Computed values

- CGeSi14 (P-42m), As_Si center (site 4 of 5), 1 in 28: DFT (r2SCAN) computed occupied-unoccupied gap 0.000 eV
- SnSSe (P21/m), isolated sheet, 2 layers: PBE+D3(BJ) E_vac − E_VBM 6.04 eV
- NbTaAgLiO6 (C2): DFT (PBE) electron effective mass m* 1.20 m_e
- ordered In0.5Ga0.5N (R-3m), (11-20) surface plane, 9.4 Å film: DFT (r2SCAN) surface energy 1.58 J m-2
- Mo2W3Nb2 (C2/m), (100) surface plane, 14.8 Å film: DFT (LDA) electron work function 4.12 eV
- ordered Cd0.5Zn0.5Te (P3m1): DFT (r2SCAN) computed bandgap energy 1.22 eV
- huebnerite manganese tungsten oxide, (001) surface plane, 10.0 Å film: SCAN largest atomic spin magnetic moment 4.462 Bohr magnetons
- AgAu4 (R-3m): EAM (force field) V/N 16.9 A^3/atom
- ZrSc2As2Se2 (Pmmm), S_Se center (next to 2 Sc and 2 Zr), 1 in 8: DFT (LDA) unit-cell parameter a 5.293 Å, lattice parameter b 5.287 Å, c-axis length 5.301 Å, mean dopant-site bond length (CN = 4) 2.576 Å, ΔV/V (per-atom volumes) -0.736 %
- Fe8CrMnB4Si2 (I4/m): PET-OMat-S (machine-learned potential) transverse sound velocity vt of the polycrystalline aggregate 4.095 km s⁻¹, elastic Debye temperature θD 633.0 K
- K5Te3 (P-1): revPBE computed occupied-unoccupied gap 0.164 eV
- Ni2MgSn (Fm-3m), (110) surface, 8.6 Å film: DFT (r2SCAN) electron work function 4.13 eV
- ordered Hf0.5Zr0.25Ti0.25N (C2/m), (010) surface plane, 6.3 Å film: DFT (PBEsol) electron work function 3.26 eV
- WCu2P2Cl2, Nb_W center in a sheet, 1 in 4: DFT (PBEsol) (remark: doubtful) E_vac − E_VBM 4.40 eV
- Ni2AuBi (Fm-3m), (110) surface, 4.4 Å film: DFT (PBEsol) average distance from each atom to its closest neighbor 2.578 Å, extent of the slab's atomic coordinates along the surface normal 3.033 Å, minimum distance between any two atoms 2.569 Å
- CoPtFeMn (P4mm), (110) surface plane, 4.0 Å film: DFT (PBEsol) electron work function 4.85 eV
- Mo2WSi6 (C222), (001) surface plane, 19.9 Å film: DFT (LDA) (remark: doubtful: it includes the strain energy of another functional's geometry) surface energy 2.26 J m-2
- tetragonal tungsten silicide, (001) surface plane, 7.9 Å film: DFT (LDA) average DOS within approximately ±0.2 eV of the Fermi level 0.639 states/eV per atom
- CuCo (P-6m2): DFT (LDA) V/N 10.5 A^3/atom
- ordered PbSe0.5S0.5, isolated sheet: optB88-vdW electron effective mass m* 0.16 m_e
- MnPS3 (C2/m), sheet, 2 layers: r2SCAN+rVV10 (remark: not the ground state) total magnetic moment per atom 1.00 μB per atom
- TiMoC (P3m1), (11-20) surface, 7.5 Å film: r2SCAN+rVV10 electron work function 3.62 eV
- Zn6S5Se (P3m1), As_S center (site 5 of 5), 1 in 20: DFT (PBEsol) (remark: doubtful: the moment doesn't fit the electron count, so bands are partly filled on this k-mesh) net magnetic moment of the simulation cell (spin only) 0.552 Bohr magnetons, largest atomic spin magnetic moment 0.119 Bohr magnetons
- ordered PtSe1.5Te0.5 (P3m1): DFT (LDA) (remark: doubtful: it includes the strain energy of another functional's geometry) ΔEf -0.40 eV atom⁻¹